DFT results

When the gas-phase reaction MoI3 → MoI2 + I is calculated with PBE0-D3(BJ), the bond strength as the dissociation enthalpy at T = 298 K is 250.0 kJ/mol and the ΔS of reaction at T = 298 K and p = 1 bar is 137 J/(mol K). We ran RPBE//r²SCAN+rVV10 on the reaction H(surface) + HCl(g) → Cl(surface) + H2(g) on Si(111):H, one H on each top Si atom, after substituting Cl for 2.6 H per nm² (surface unit cell of 1.15 nm²) (remark: r2SCAN+rVV10 missed its lab check on metals) and found that its average ΔE of reaction over the coverage range from zero to the present coverage is -0.64 eV and its mean energy change of the reaction on going from 0.9 nm⁻² to this coverage is -0.63 eV. When a N–vacancy defect pair (NO–VO) in hafnon (HfSiO4) (charge 0, spin 1/2, about Cs symmetry, nucleus: Hf with 6 O at 2.05 to 2.26 Å and 1 N at 2.11 Å, 3.05 Å from the atom with the most spin) is calculated with HSE06 (remark: this charge is never the stable one; the isotropic part lacks core polarization), the ¹⁷⁷Hf HFC principal value A_ii (lowest in magnitude) is -13.0 MHz, the hafnium-177 hyperfine interaction tensor eigenvalue with the middle absolute value is -17.0 MHz and the ¹⁷⁷Hf A-tensor eigenvalue of largest magnitude is -17.6 MHz. When an O atom (bonded to 2 In, 1 Ga and 1 Zn; 2.85 Å from the defect) at interstitial H (charge -1; as a hydroxyl; nearest metals Zn at 2.5 Å, Zn at 2.5 Å, Zn at 2.6 Å, In at 2.7 Å and In at 2.7 Å) in amorphous phase of In-Ga-Zn-O with 2:1:3 cation stoichiometry is calculated with LAK on r²SCAN geometries (remark: such values missed their lab check; a learned potential made the glass; metals trap two of the electrons, and in HSE06 such forms are almost never as stable as charge +1; includes a lasting rearrangement of the glass), the ¹⁷O QCC (C_Q) is -1.57 MHz. When one impact of a neutral 15 eV Ar atom on a-SiO2 surface model carrying 1.4 free OH per square nanometre (incident along the normal, aimed at a point 0.1 Å from the highest Si atom, on a line that passes 1.28 Å from O at the top and 1.96 Å from H 0.1 Å above the top, slab at 0 K, depths below the host's highest atom, negative above it) is calculated with r²SCAN molecular dynamics (remark: one trajectory, not a mean; a learned potential made the glass), the depth of the incident particle at 64.3 fs is -0.93 Å, the depth of the incident particle at 82.3 fs is -1.45 Å, the depth of the incident particle at 100.3 fs is -1.98 Å and the depth of the incident particle at 118.3 fs is -2.51 Å. When a surface Ir atom (bonded to 9 Ir, and to 2 Si of the adsorbate; 1.3 Å below the adsorbate-free surface's top heavy atom) beside reacted Si2H6 (split into HOSi (with O from the slab, on Ir), 4 × H (on Ir) and SiH (on Ir and O)) on Ir(111), with a quarter layer of O in fcc hollows (2×2) (coverage 0.98 per nm²) is calculated with r²SCAN+rVV10 (remark: other products may be lower), the minimum Ir–Ir bond length is 2.62 Å, the longest Ir-Ir bond distance is 2.85 Å, the minimum substrate–adsorbate bond length d(Ir–Si) is 2.72 Å and the maximum Ir–Si bond distance to the adsorbate is 2.74 Å. When LaMg4Cu in P-62m (relaxed using the r2SCAN functional) is calculated with HSE06, the ballistic conductance per unit area across the (0001) plane is 0.594 ×10¹⁵ S/m², the ballistic conductance per unit area across the (10-10) plane is 0.248 ×10¹⁵ S/m², the ballistic conductance per unit area across the (11-20) plane is 0.251 ×10¹⁵ S/m² and the ballistic conductance per unit area across the (10-11) plane is 0.551 ×10¹⁵ S/m². We ran rev-vdW-DF2//r²SCAN+rVV10 on the reaction Hf(hfac)3* + F* + Hhfac(g) → Hf(hfac)4* + HF(g) at a top Hf atom (originally bonded to already come out onto the surface, 6.3 Å from its site, and has 6 F) on HfO2(-111) (monoclinic, fluorinated surface, 18.3 F/nm²) (on a reconstructed surface, cell area 1.31 nm²) (remark: not checked against measurements; crowded by its periodic images; the surface has many rebuilt forms, and lower ones may exist; the surface is metastable, as it has a lower form) and found that its ligand uptake energy (negative = exothermic) is 0.34 eV. We ran HSE06-D3//r²SCAN+rVV10 on SiH4 adsorbed on fluorinated monoclinic ZrO2(001), with 7.5 bridging F per nm² (coverage 0.93 per nm², intact) (remark: not checked against measurements) and found that its adsorption energy (negative if bound) is -0.48 eV. When CoSi2 (221) (fluorite-type, no reconstruction, stepped surface with (111) terraces ending in a full Si-Co-Si layer, edge termination ranked second in stability by PBEsol at the midpoint of the chemical potential range, minimum coordination number 4 (on Si), 1 extra Si atom per period with respect to the crystal and its terraces) is calculated with r²SCAN+rVV10 on rescaled PBEsol geometries (remark: not checked against measurements), the surface energy γ (chemical potentials midway between the pure elements' limits) is 2.32 J/m². When free-standing monolayer 1T-HfS2 with two S vacancies, one in each face and as close as they can be (periodic sheet model, 46 atoms per supercell) is calculated with HSE06+rVV10 on r²SCAN+rVV10 geometries (remark: the spin state depends on the k-mesh), the highest occupied molecular orbital (HOMO) energy with respect to vacuum is -5.07 eV and the absolute LUMO level on the vacuum scale is -4.81 eV. When the reaction GeH3(NiPr2)(g) → GeH2(NiPr2)(g) + H(g) is calculated with ωB97M-V//ωB97X-D3(BJ) (remark: not checked against measurements), the dissociation energy at 0 K is 3.31 eV. We ran HSE06 on r²SCAN geometries on a Ga atom (neighbours O at 1.85, 1.89 and 1.92 Å; nearest metal Ga at 2.85 Å; 1.82 Å from the defect) with the most spin in its sphere at an O vacancy holding one H (charge 0; as H on metal; the missing O was bonded to 2 Ga and 1 Zn; nearest metals Ga at 1.7 Å, Ga at 1.8 Å, Zn at 2.0 Å, Ga at 3.5 Å and Zn at 3.6 Å) in amorphous phase of In-Ga-Zn-O with 1:3:2 cation stoichiometry (remark: not checked against measurements; a learned potential made the glass; this method's Ga and In couplings were 30 to 70% too small in two measured radicals; the isotropic part lacks core polarization; this form is never the stable one in HSE06) and found that its ⁶⁹Ga isotropic HFC constant is 2934 MHz, its principal value of A(⁶⁹Ga) with the smallest magnitude is 2849 MHz, its intermediate-magnitude principal value of the ⁶⁹Ga hyperfine tensor is 2850 MHz and its largest-magnitude principal value of the ⁶⁹Ga hyperfine tensor is 3101 MHz. We ran transition-state theory with Eckart tunneling on ωB97M-V//ωB97X-D3(BJ) on the gas-phase protolysis Ru(C2H5)Cp(CO)2 + HCl → RuCpCl(CO)2 + C2H6 (remark: this method missed its lab check on rates; one step's saddle wasn't found in DFT) and found that its log10(k_∞/cm³ molecule⁻¹ s⁻¹) at 100 °C is -24.3, its log10(k_∞/cm³ molecule⁻¹ s⁻¹) at 200 °C is -22.0, its log10(k_∞/cm³ molecule⁻¹ s⁻¹) at 300 °C is -20.5 and its log10(k_∞/cm³ molecule⁻¹ s⁻¹) at 400 °C is -19.4. When the reaction PH2* → PH* + H* on Si-terminated Mo3Si(110) is calculated with harmonic transition-state theory on rev-vdW-DF2 (remark: this method missed its lab check on barriers), the log10 of the forward rate constant in s⁻¹ at 200 °C is 10.9, the log10 of the forward rate constant in s⁻¹ at 300 °C is 11.3, the log10 of the forward rate constant in s⁻¹ at 400 °C is 11.5 and the log10 of the reverse rate constant in s⁻¹ at 300 °C, per site at unit coverages is 7.9. When TaN in P-6m2 (WC-type structure, in biaxial tension in (0001), equal strains in the plane, free along its normal) is calculated with r2SCAN, the stiffness of the softest long-wavelength acoustic mode at 10% biaxial strain is 96.9 GPa and the stiffness of the softest long-wavelength acoustic mode at 14% biaxial strain is 48.8 GPa.